Simulation summary

one chlorine atom introduced into the amorphous Ru72B28 structure, in one cell, at the most stable site, with nearby atoms Ru 2.32, Ru 2.40, Ru 2.41, Ru 2.49, Ru 2.91, Ru 2.92, Ru 2.93 Å away, without zero-point energy by r2SCAN (remark: not checked against measurements; a site's energy may be too low, if the glass itself settled; a cell of the glass isn't fully settled; a most stable site has a host atom moved to another place, and a lower one may have been missed; a learned potential made the glass) => E_sol (most stable site, per atom, vs. Cl2 gas) 1.87 eV
F on Sb's site in free-standing monolayer antimonene (buckled honeycomb) by r2SCAN+rVV10 + spin-orbit coupling (remark: the same atoms are lower as another defect; such values missed their lab check) => E(0/+) - E_VBM -0.67 eV, E_CBM - E(0/+) 1.90 eV, position of the +1/0 defect transition level relative to E_vac -5.47 eV, E(-/0) - E_VBM 1.08 eV, E_CBM - E(-/0) 0.15 eV, position of the 0/-1 defect transition level relative to E_vac -3.72 eV
α-quartz O2Si (P3_221, trigonal), (O(i) + Ge(Si)) complex, in its lowest form at each charge by r2SCAN (remark: not checked against measurements) => lowest principal elastic dipole moment at charge 0 (positive sign: defect expands the lattice) 0.0 eV, intermediate eigenvalue of the elastic dipole tensor in charge state 0 (positive for lattice expansion) 2.5 eV, maximum eigenvalue of the elastic dipole tensor P_ij for q = 0 (positive = expansive) 11.3 eV
Co adatom on Ag(100) by r2SCAN+rVV10 (remark: this method missed its lab check on barriers) => E_d (hopping, easiest direction) 0.689 eV, adatom–substrate atom exchange barrier 0.490 eV